extra oxygen atom in an interstitial position near the boundary between Al2O3 (amorphous) and In2O3(001) (bixbyite), 7.5 Å into the bixbyite In2O3 from interface 1, bonded to 1 In + 2 O at charge +2, bonded to 4 In at charge -2 by HSE06 (remark: one site in one model; this method missed its lab check; includes rebonding) -> vertical level above valence band of bixbyite In2O3 (charge +1 to 0) 2.69 eV, E(q = 0, geometry of q = +1) − E(q = 0, relaxed geometry) 1.58 eV, vertical level above valence band of bixbyite In2O3 (charge 0 to +1) 0.35 eV, E(q = +1, geometry of q = 0) − E(q = +1, relaxed geometry) 0.77 eV, mass-weighted distortion ΔQ (+1/0) 3.3 amu^½ Å